According to r2SCAN, Bi₂Cu₂O₂TeS [P4mm, No. 99] has a number of 6s electrons per bismuth atom in filled states of 1.8, an occupied Bi 6s band centre relative to the VBM of -10.62 eV, a number of 6p electrons per bismuth atom in filled states of 1.6, an occupied Bi 6p band centre relative to the VBM of -5.31 eV, a number of 3d electrons per copper atom in filled states of 9.8 and an occupied Cu 3d band centre relative to the VBM of -2.38 eV.